Within GGA-PBEsol, Tb5YN4 (space group P-3m1, #164) is found to have a V/N of 18.1 Å³/atom.

Within HSE06 hybrid DFT, PdO2 (space group P42/mnm) is found to have a computed direct band gap of 0.57 eV and a crystallographic density Dx of 7.39 g cm⁻³. When PdO2 (P42/mnm) is measured, the density is 7.44 g/cm³ (rutile, powder, pycnometric).

Within r2SCAN+U, WSi2O6 (space group C2/c, #15) is found to have a computed direct band gap of 1.93 eV and a bandgap calculated with spin–orbit coupling (SOC) of 1.95 eV.

Within HSE06 hybrid DFT, RbSn3Sb3 (space group P3m1, #156) is found to have an E_form of -0.14 eV per atom.

Cu5Sn (space group F-43m, #216) was studied in r2SCAN meta-GGA, where its net magnetization equals 0.00 μB per atom.

the (10-12) 6H-BaTiO3 surface was studied in r2SCAN meta-GGA, where its specific surface energy equals 1.30 J/m².

Within HSE06 hybrid DFT, LaScSi2O4N2 (space group C2/c, #15) is found to have a computed Eg of 4.84 eV.

Within r2SCAN meta-GGA, TaON (space group C2/m, #12) is found to have a max. principal κL (300 K, BTE, r2SCAN) of 12.30 W/m·K and a r2SCAN-calculated κph/CLTE at T = 300 K of 4.45 MW/m.